First-principles data

| Formula | Case | Functional | Remark | Result |
|---|---|---|---|---|
| H-saturated Si(100)-2×1 (two H per dimer, one on each Si) | cell's unreacted Si-H bonds (7, held in place) around the step Si-H* + AlMe3 → Si-AlMe2* + CH4, 1.2 nm² surface cell | PBEsol Born charges | not checked against measurements; the product may have lower forms; rough, from few k-points | total infrared stretching intensity after the reaction step, polarised perpendicular to the surface 79 km/mol |
| TiN(111) with a mixed O/OH termination (O:OH = 2:1) filling all sites of the next N layer | C atom (in C4H8O; bonded to 2 H and 2 C; one of 2 alike) of reacted butanal (turned into C4H9O2 (with OH from the slab, on Ti)), 1.08 nm⁻² coverage | r2SCAN on r2SCAN+rVV10 geometries | an idealized termination; other products may be lower; the hole is probably overscreened in this small cell | net Bader charge of the core-ionized carbon atom, core-hole charge included -1.06 e; change in adsorbate Bader electron population from the ground state to the core-hole state (overestimates electron transfer) 0.21 |